crystal & symmetry & system & functional & remark & result \\
\hline
tetragonal Y2MnNi4As3 & P-4m2 & on the lattice of Y2MnNi4P3 & PBEsol+DMFT & - & largest lasting moment of a d shell in the paramagnet 3.194 μB; largest instantaneous moment of a d shell 3.412 μB \\
Zn$_3$Mg$_4$O$_7$ & R-3m & - & LDA & - & mean electron effective mass 0.31 electron masses \\
Al$_3$In$_2$As$_4$Sb & Imm2 & - & WC & - & mean electron effective mass 0.05 electron masses \\
AlIrTiMg & F-43m & - & mBJ+SOC & - & calculated smallest direct gap 1.291 eV \\
CuAg$_3$Co$_3$Rh & P-4m2 & - & PBEsol & - & density of states within about 0.2 eV of the Fermi level 1.109 states/eV per atom; spin polarisation near the Fermi level -68.56 %; largest spin moment on one atom 1.782 μB \\
D019 InNi$_3$ & - & - & PBEsol & - & density of states within about 0.2 eV of the Fermi level 1.124 states/eV per atom; spin polarisation near the Fermi level -39.28 %; shear modulus (Hill average) 63.85 GPa; Young's modulus (Hill average) 170.8 GPa; elastic constant C11 250.9 GPa; elastic constant C12 138.6 GPa \\
TiFeLa$_2$Se$_6$ & Fm-3m & - & r²SCAN & - & density of states within about 0.2 eV of the Fermi level 0.455 states/eV per atom; spin polarisation near the Fermi level -58.46 % \\
tetragonal AgNi2Pb & P4/mmm & - & LDA & doubtful: it includes the strain energy of another functional's geometry & energy relative to the I4/mmm structure 34.64 meV/atom \\